First-principles data

| Formula | Space group | Case | Method | Remark | Result |
|---|---|---|---|---|---|
| CNb | Fm-3m | under [111] uniaxial tensile stress | r2SCAN | - | Young's modulus (at small strain) 454 GPa |
| Al₃Ni₂ | P-3m1 | V_Ni–Br complex, Br at a site neighboring 7 Al | r2SCAN | - | Bader charge of Br -1.17 e; Bader volume of Br 24.0 Å³ |
| cubic Y2O3 | Ia-3 | N on O's site next to a vacancy of Y, charge 0, spin 1, on the Y site with 6 O at a mean 2.28 Å, about C1 symmetry | r2SCAN on HSE06 geometries | such values missed their lab check; not corrected for spin contamination | zero-field splitting D (spin-spin part only) 38508 MHz; size of the zero-field splitting E (spin-spin part only) 213 MHz |
| Ir | Fm-3m | randomly placed S atoms on Ir sites, 2.9 per 100 lattice sites | r2SCAN on PBEsol geometries | not fully relaxed | density of states at the Fermi level 0.85 states/(eV atom) |
| elementary step MoI₄* → MoI₃* + I* on C₂H₅-covered Mo(110) with 3.6 preadsorbed C₂H₅ per nm² | - | surface cell area 1.12 nm² | RPBE//rev-vdW-DF2 | an adsorbed state may be short-lived; it may split as it lands; the barrier may be too high, as the path starts above the reactants' lowest state; the saddle has no imaginary mode on a rigid slab; the layer rearranges into a higher form than its reference, and a lower one may exist | activation barrier from the adsorbed reactant 0.21 eV |
| added oxygen atom in amorphous Ni₅₀Ta₅₀ | - | average over simulation cells, without tunneling correction | RPBE + harmonic transition-state theory on rescaled r2SCAN geometries and vibrations | not checked against measurements; the glass itself settled at a site, which makes this unsure; a most stable site has a host atom moved to another place, and a lower one may have been missed; for H in metallic glasses such barriers are mostly above the measured ones; a learned potential made the glass; may be off by several orders of magnitude | log10 of the diffusivity in m²/s (25 °C) -38.6; log10 of the diffusivity in m²/s (100 °C) -32.1; log10 of the diffusivity in m²/s (400 °C) -20.8 |
| transfer of a single chlorine atom from adsorbed Al(N(CH₃)₂)Cl₂ to the aluminum-terminated NiAl(100) surface leaving adsorbed Al(N(CH₃)₂)Cl | - | - | optB88-vdW//rev-vdW-DF2 | the same calculation in rev-vdW-DF2 missed its lab check | activation barrier from the adsorbed reactant 0.25 eV; energy of the transition state relative to the gas-phase reactant -2.92 eV |
| InGaZnO₄ in the amorphous state | - | reaction In-O + H2S → In-SH + H-O of one molecule with one In-O bond, one representative bond of length 2.12 Å between the attacked In (bound to 5 O) and the departing O (bound to 4 In, at 90°, 99° and 117° to the bond) | r2SCAN+rVV10 | barely checked against measurements; a learned potential made the glass; other bonds change too; probably about 0.2 eV too low, to judge by coupled cluster on molecules; the search is unsure in glasses with a metal; the attacked bond doesn't fully break | transition-state energy (relative to the free gas and the empty glass) 3.83 eV |
| sinoite (N₂OSi₂) | - | N_O-O_N, charge -1, spin 1/2, about C1 symmetry, nucleus: N with 3 Si at 1.73 to 1.74 Å, 2.69 Å from the atom with the most spin | HSE06 | this charge is never the stable one | net p spin on the atom (in its PAW sphere) 0.028 electrons |
| MgZnO2 | Pmc21 | Na on Mg's site, an ordered alloy | r2SCAN with HSE06 band edges + a polaron self-interaction correction | the host's gap may be too narrow; this method missed its lab check | transition level above valence band (0/-1) 1.18 eV; transition level below conduction band (0/-1) 2.69 eV |
| Ru(CO)₄ on NH-precovered Ru(0001) (7.9 NH/nm²) | - | surface cell area 1.02 nm² | optB88-vdW//rev-vdW-DF2 | the same calculation in rev-vdW-DF2 missed its lab check on clean surfaces; a ligand is bound by another atom than usual; the layer rearranges into a higher form than its reference, and a lower one may exist | adsorption energy (negative if bound) -3.19 eV |
| clean W(110) | - | surface W atom (bonded to 10 W, and to 2 Cl of the adsorbate; 0.1 Å above the adsorbate-free surface's top heavy atom) beside reacted InCl3 (split into In (on W) and 3 × Cl (on W)), at a coverage of 0.88/nm² | PBEsol ΔSCF on r2SCAN+rVV10 geometries | its lab check passed, but had no case like this; other products may be lower | core-level W 4f7/2 binding energy (from the Fermi level, calibrated to one measured line) 31.38 eV; core-level W 4f7/2 binding-energy shift (relative to the substrate's own line) -0.01 eV |
| amorphous In-Ga-Zn-O (In:Ga:Zn = 1:3:6) | - | O atom (neighbours Ga at 1.83 Å (which has 4 O), Ga at 1.83 Å (4 O), Zn at 1.95 Å (4 O)), no defects, quench #5, broadening = 1 eV, energy calibrated to expt. ZnO peak | LAK with a full core hole on r2SCAN geometries | not checked against measurements; a learned potential made the glass | peak cross-section of the O K-edge absorption (1st of 2 peaks) 1.30 Mb; peak cross-section of the O K-edge absorption (2nd of 2 peaks) 0.39 Mb |
| amorphous In-Ga-Zn-O (In:Ga:Zn = 2:3:1) | - | O atom (bonded to 3 Ga at 1.91 to 1.96 Å), pristine structure from quench run 4 | HSE06 on r2SCAN geometries | such values missed their lab check; a learned potential made the glass; the sign means little, as η is near 1 | quadrupole coupling C_Q of ¹⁷O 4.32 MHz |
| NbB2 | P6/mmm | Fe migration by the interstitial mechanism | RPBE on r2SCAN geometries | not checked against measurements | migration barrier (within the (001) plane) 2.02 eV; migration barrier (in all three dimensions) 2.54 eV; solution energy at the highest saddle (against bulk Fe) 6.90 eV; energy of the true interstitial above the lowest form, where it takes a host atom's site 1.78 eV; migration barrier as a true interstitial, never resting on a host atom's site 0.25 eV |
| hydroxylated (0001) slab of hexagonal La₂O₃ (OH coverage: 10.0 nm⁻²) | - | surface O atom (bonded to H and 2 La, and to Ti of the adsorbate; level with the adsorbate-free surface's top heavy atom; one of 2 alike) beside the adsorbed product of the step O-H* + TiCl4 → O-TiCl3* + HCl, at a coverage of 0.83/nm² | r2SCAN ΔSCF on r2SCAN+rVV10 geometries | its lab check passed, but had no case like this; one of several forms of this termination; the surface is metastable, as it has a lower form; the substrate's O line converged slowly; the product may have lower forms; a little less sure, as it converged slowly | core-level O 1s binding-energy shift (relative to the substrate's own line) 2.67 eV; final-state (screening) part of the O 1s shift (relative to the substrate's own line) 1.02 eV |
| wurtzite GaN | - | Ca_Ga-Si_Ga, lowest-energy configuration for each charge state | r2SCAN | not checked against measurements | lowest principal value of the elastic dipole (positive if it expands the crystal) (charge 0) 2.8 eV; middle principal value of the elastic dipole (positive if it expands the crystal) (charge 0) 6.4 eV; highest principal value of the elastic dipole (positive if it expands the crystal) (charge 0) 10.5 eV |
| amorphous Ga-Zn oxide (Ga:Zn = 5:1) | - | O atom (bonded to 2 Ga and 1 Zn at 1.83 to 1.91 Å) (the lower in coupling of 2 such), defect-free, quenched sample 6 | r2SCAN | such values missed their lab check; a learned potential made the glass | quadrupole coupling C_Q of ¹⁷O 4.89 MHz; field-gradient asymmetry η 0.51 |
| amorphous InZnO_x (In/Zn = 1/2) | - | O atom (bonded to 4 Zn; 2.65 Å from the defect) at an O vacancy holding two H (charge +2; as one H on metal and a hydroxyl; the missing O was bonded to 1 In and 3 Zn; nearest metals Zn at 1.7 Å, In at 1.9 Å, Zn at 2.2 Å, Zn at 2.7 Å and In at 3.3 Å) | HSE06 on r2SCAN geometries | such values missed their lab check; a learned potential made the glass | quadrupole coupling C_Q of ¹⁷O 2.05 MHz |
| α-Al2O3 | R-3c | As on O's site, net spin 0 μB at charge +3 and 1 μB at charge +2, in a metastable form at charge +3 | HSE06 + one-dimensional multiphonon theory | it has rearranged away from the named sites; one charge is never the lowest (negative U); from an extrapolated curve; other routes probably dominate; such values missed their lab check badly, and real capture can be far faster | direct multiphonon capture cross-section at 300 K (electron capture at charge +3) 3e-24 cm²; direct multiphonon capture cross-section at 450 K (electron capture at charge +3) 2.4e-23 cm²; direct multiphonon capture coefficient at 300 K (electron capture at charge +3) 5.6e-17 cm³/s; activation energy of the capture cross-section near 300 K (electron capture at charge +3) 0.10 eV |
| hydroxylated (101) face of α-cristobalite SiO₂ with 4.9 OH nm⁻² present as single silanols | - | band of the C-H stretch of CH2 bonded to C and N (the lower in wavenumber of 2 such; 3 modes per cell) at the reacting site after the step O-H* + Hf(NEt2)4 → O-Hf(NEt2)3* + HNEt2, cell area 1.6 nm² | r2SCAN+rVV10 | such values missed their lab check in r2SCAN+rVV10; the product may have lower forms | harmonic wavenumber of the band's lowest mode 2918 cm-1; harmonic wavenumber of the band's highest mode 2934 cm-1; harmonic wavenumber (as seen by a field normal to the surface) 2923 cm-1; harmonic wavenumber (as seen by a field parallel to the surface) 2930 cm-1 |
| polar orthorhombic (Pca21) Hf0.5Zr0.5O2 with Sn on 6.25% of the cation sites | - | clamped to the polar phase's (111) plane at 0% biaxial strain, in its own lowest orientation, one quasi-random Hf15Zr15Sn2O64 cell | r2SCAN+rVV10 | not checked against measurements | shortest edge of the pseudocubic cell 5.034 Å; middle edge of the pseudocubic cell 5.062 Å; longest edge of the pseudocubic cell 5.257 Å |
| bare Co(0001) | - | F atom (bonded to 3 Co of the surface) of reacted CF2 (split into CF (on Co) and F (on Co)), coverage 1.19 per nm² | RPBE ΔSCF on r2SCAN+rVV10 geometries | not checked against measurements; other products may be lower | core-level F 1s binding-energy shift (relative to F bonded to C in gaseous CF2, after adding the adsorbate-free surface's work function) -6.82 eV |
| layered hexagonal (held flat) Al0.67Sc0.33N with Zn on 2.08% of the cation sites and Si on 2.08% of the cation sites | - | stress-free, one quasi-random Al30Sc16SiZnN48 cell | r2SCAN+rVV10 | - | mean Bader charge of Al 2.51 e; mean Bader charge of Sc 1.88 e; mean Bader charge of Zn 1.09 e; mean Bader charge of Si 3.12 e; mean Bader charge of N -2.28 e |
| HBr-covered rutile SnO₂(110) (4.7 HBr/nm², initially bare) | - | removal of one surface atom as SnBr4(g), 1.29 nm² surface cell | HSE06//r2SCAN+rVV10 | not checked against measurements; an upper bound; its electronic state is in doubt; sensitive to the slab's thickness | removal energy (at the easiest site found, with any ligands taken from the surface) 3.59 eV |
| reaction Ni(Me-amd)* + H* → Ni* + HMe-amd* on Ni/Si-terminated NiSi(010) (axes b < a < c) | - | HMe-amd: N,N'-dimethylacetamidine, Me-amd: N,N'-dimethylacetamidinate | optB88-vdW//rev-vdW-DF2 | the same calculation in rev-vdW-DF2 missed its lab check; the saddle is only one stage's, and another may be higher; DFT didn't follow the whole path | activation barrier from the separately adsorbed reactants 1.30 eV |
| Zn vacancy with added 2 H near the interface of amorphous Al2O3 on ZnO(11-20) | - | 2.3 Å from interface 1 on the ZnO side | r2SCAN | one site in one model; the defect moves or rebonds away from this site; not checked against measurements | binding energy (positive if bound) relative to 2 free H atoms (charge +2 before and after) 10.01 eV |
| LiF surface with (100) orientation | - | reaction Li* + F* + Hdmae(g) → Li(dmae)* + HF(g) (dmae = 2-dimethylaminoethoxide) at a top Li atom (originally bonded to 5 F), 1.18 nm² surface cell | RPBE//r2SCAN+rVV10 | not checked against measurements | reaction energy of the ligand's uptake 1.43 eV |
| bare monoclinic HfO2(001) | - | etch step *HfCl + HCl(g) → *HfCl-Cl + H (on 1 O), where Cl is shared with Hf (HCl splitting its H-Cl bond; once the site has reacted with 1 HCl), 1.06 nm² cell | ωB97M-V//r2SCAN+rVV10 | not checked against measurements; the surface is metastable, as it has a lower form | adsorption energy before reaction (negative if bound) -0.30 eV; reaction energy (from the separated reactants to the product) -1.16 eV |
| amorphous InGaO_x (In/Ga = 2/1) | - | O atom (neighbours Ga at 1.89 Å (which has 6 O), In at 2.23 Å (6 O), In at 2.26 Å (6 O), In at 2.28 Å (4 O); 3.51 Å from the defect) at an O vacancy (charge 0; the missing O was bonded to 2 In and 2 Ga; nearest metals In at 1.7 Å, Ga at 1.7 Å, In at 2.1 Å, Ga at 2.9 Å and Ga at 3.6 Å), spectral broadening 1 eV, measured ZnO peak used as the energy calibration standard | r2SCAN with half a core hole | such values missed their lab check; a learned potential made the glass; includes a lasting rearrangement of the glass | onset of the O K-edge absorption (where the cross-section reaches 0.25 Mb) 531.36 eV; centroid of the O K-edge absorption (over 528 to 548 eV) 538.62 eV; peak energy of the O K-edge absorption (1st of 3 peaks) 534.2 eV; peak energy of the O K-edge absorption (2nd of 3 peaks) 537.6 eV; peak energy of the O K-edge absorption (3rd of 3 peaks) 539.8 eV |
| clean Rh(111) | - | ordered monolayer of the thiol C12H23F3S (R-SH → RS* + ½ H2, R = 12,12,12-trifluorododecyl), molecular coverage 4.02 nm⁻², 1 per periodic cell | rev-vdW-DF2 | - | number of gauche bonds in the tails 0 per cell; mean number of bonds to the surface 3 per molecule; mean bond length from the molecule's S to the surface's Rh 2.50 Å |
| first transition state in the aqueous cleavage of the Si-O bond of Si(OH)3-OH by water (helped by NH3) | - | 3 further explicit waters, etchant at 1 mol/L, associative path; at this point: Si-O forms | B3LYP-D4/C-PCM | - | Si-O distance (bond to the leaving group) 1.644 Å; magnitude of the imaginary frequency 124 cm-1; Si-O distance (forming bond) 2.192 Å; angle between the forming bond and the bond to the leaving group 87 degrees |